DFT results

vdW-DF2 run on NMe3 adsorbed on bare Mo(110), coverage 0.89 per nm², intact finished: closest bonding distance of adsorbate N to surface Mo = 2.59 Å